Computed values

Ba$_3$Sr$_2$Au$_2$ [C2/m] was studied in r²SCAN, where its DOS(E$_F$) (with SOC) equals 0.75 per eV per atom.